Simulation summary

amorphous InGaZnO$_{4}$ (a-InGaZnO$_{4}$), O atom (bonded to 2 In and 2 Zn; 3.82 Å from the defect) at an O vacancy holding one H (charge -1; as H on metal; the missing O was bonded to 1 In, 1 Ga and 2 Zn; nearest metals Ga at 2.0 Å, In at 2.1 Å, Zn at 2.3 Å, Zn at 2.4 Å and In at 3.6 Å) by r²SCAN (remark: not checked against measurements; a learned potential made the glass; it may ionize in a larger cell; metals trap two of the electrons, and in HSE06 such forms are almost never as stable as charge +1; without the cell's charged background, about 0.2 eV higher per unit of positive charge; with the core hole its sign may differ) -> O 1s XPS binding energy shift (initial-state approximation) referenced to the mean of all O sites in the defect-free film -0.22 eV, O 1s binding energy shift in the initial-state approximation, relative to the same atom without the defect -0.42 eV